Within hybrid DFT (HSE06), Re_Mo with adjacent adsorbed H in monolayer 2H-MoTe₂ without substrate (remark: the same atoms are lower as another defect; such sites, shapes and spins missed their lab check) is found to have a shortest Re–Te bond length, charge state -1 of 2.61 Å, a Re Bader charge, charge state -1 of 0.13 e, a shortest H–Mo bond length, charge state -1 of 1.69 Å, a perpendicular height of the H atom above the sheet's outermost atomic plane for q = -1 of 0.06 Å and a H Bader charge, charge state -1 of -0.23 e.